{"compound": "AlMn2CrB4", "space_group": "Pmmm, No. 47", "method": "LDA", "remark": "doubtful: it includes the strain energy of another functional's geometry", "formation energy [eV per atom]": -0.49}
{"compound": "Ru4Co5", "space_group": "I4/mmm", "method": "SevenNet-l3i5 (machine-learned potential)", "remark": "doubtful: it relaxed to a cell whose proportions differ from the given one's by over 8%", "formation energy [eV per atom]": 0.14}
{"compound": "InCuAu2", "space_group": "I4/mmm, No. 139", "method": "r2SCAN", "formation energy [eV per atom]": -0.10}
{"compound": "AgCu2", "space_group": "P6_3/mmc, No. 194", "method": "vdW-DF2", "remark": "doubtful: it includes the strain energy of another functional's geometry", "formation energy [eV per atom]": 0.25}
{"compound": "Ga4B3N7", "space_group": "R3m", "method": "PBEsol", "formation energy [eV per atom]": -0.53}
{"compound": "SiSb3", "space_group": "R-3m, No. 166", "method": "PET-MAD-S 1.6 (machine-learned potential)", "formation energy [eV per atom]": 0.22}
{"compound": "Sn3Pb4Si3", "space_group": "Imm2", "method": "PET-OMAD-S (machine-learned potential)", "formation energy [eV per atom]": 0.27}
{"compound": "Zn2SbFe3O8", "space_group": "R-3m, No. 166", "method": "r2SCAN", "formation energy [eV per atom]": -1.56}
{"compound": "VRu2Zn", "space_group": "Fm-3m", "method": "MACE-MPA-0 (machine-learned potential)", "formation energy [eV per atom]": -0.22}
{"compound": "Pt7Fe2", "space_group": "P-31m, No. 162", "method": "PBEsol", "formation energy [eV per atom]": -0.14}
{"compound": "V2Lu", "space_group": "P6/mmm, No. 191", "method": "HSE06", "formation energy [eV per atom]": 0.43}
{"compound": "NbW3S5Te3", "space_group": "P3m1", "method": "LDA", "remark": "doubtful: it includes the strain energy of another functional's geometry", "formation energy [eV per atom]": -0.74}